DFT-PBEsol predicts that an unsupported (110) film with a thickness of 1.1 nm, made of Ni [Fm-3m] (9-atomic-layer-thick film) has a max. site magnetic moment of 0.74 μB, a min. on-site moment μ_min (negative if antiparallel to μ_max) of 0.61 μB and a sum of local magnetic moments per 9-atom cell of 5.93 μB.
DFT-HSE06 predicts that H_i near the o-HfO2(100)/a-Al2O3 interface (d = 3.6 Å from interface 1 into a-Al2O3, bonding: 1 O (q = +1), 2 Al (q = -1)) (remark: one site in one model; shallow levels aren't counted; includes a wider rearrangement of the stack) has a most stable charge state for E_F at the valence band maximum of orthorhombic HfO2 of 1 e and a most stable charge state for E_F at the conduction band minimum of orthorhombic HfO2 of -1 e.
DD-PBE0 on HSE06 geometries gives the complex formed by a Zr dopant on a Hf site and an Y dopant on a Hf site (Zr_Hf–Y_Hf) in ferroelectric orthorhombic HfO2 (charge +1, spin 1, about C1 symmetry, nucleus: Y with 7 O at 2.14 to 2.42 Å, part of the defect, 4.63 Å from the atom with the most spin) (remark: the electron may be partly the host's own; the isotropic part lacks core polarization) an isotropic hyperfine constant a of yttrium-89 of -1.05 MHz and an Y-89 axial HFCC b (A∥ = a_iso + 2b) of -0.65 MHz.
DFT-r2SCAN gives an O atom (bonded to 2 In and 2 Zn; 3.14 Å from the defect) at an O vacancy holding two H (charge +2; as one H on metal and a hydroxyl; the missing O was bonded to 3 In and 1 Zn; nearest metals Zn at 1.7 Å, In at 2.0 Å, In at 2.6 Å, In at 3.0 Å and In at 3.6 Å) in a-InZnO (In:Zn = 1:3) (remark: not checked against measurements; a learned potential made the glass; without the cell's charged background, about 0.2 eV higher per unit of positive charge; with the core hole its sign may differ) an initial-state O 1s binding energy relative to the average for oxygen in the defect-free film of -0.04 eV and an initial-state oxygen 1s core-electron binding energy minus that of the same atom without the defect of 0.00 eV.
BEEF-vdW on rev-vdW-DF2 geometries gives an ordered monolayer of the amine C4H11N (R-NH2 → RNH2*, R = butyl) on bare TiC(100) (3.57 molecules per nm², 1 per cell) (remark: this kind of calculation missed its lab check; such changes were mostly too negative) a change in work function after coating (Δφ) of -1.94 eV.
PBEsol on HSE06 geometries predicts that Hf on Al's site next to Hf on Al's site in wurtzite AlN [P63mc] (charge -1, spin 1/2, about Cs symmetry, nucleus: Hf with 5 N at 2.04 to 2.93 Å, part of the defect and with the most spin, mean of 2 alike) has a Voronoi atomic spin population ρ of 0.248 electrons.
DD-r2SCAN gives the complex formed by a Zr dopant on a Si site and a Ge dopant on a Si site (Zr_Si–Ge_Si) in alpha-quartz SiO2 [P3_221] (spin magnetic moments of 0 and 1 μB in charge states 0 and -1, respectively) (remark: the same atoms are lower as another defect; the pair isn't bound at some charges; one vibration describes it poorly; the carrier changes its orbital on the way; from an extrapolated curve; such barriers missed their lab check, and real ones can be far lower) a Marcus barrier for conduction-band electron capture by the 0 charge state of 0.20 eV and a Marcus barrier for hole capture in charge state -1 of 1.79 eV.
rev-vdW-DF2 predicts that a 5-layer stack of WSe2 in AbA BcB CbC BcB CaC stacking (sites lettered from the bottom, anions in capitals) (remark: not checked against measurements; sensitive to the choice of valence shells) has an areal binding energy per interlayer interface of 22.79 meV/Å^2.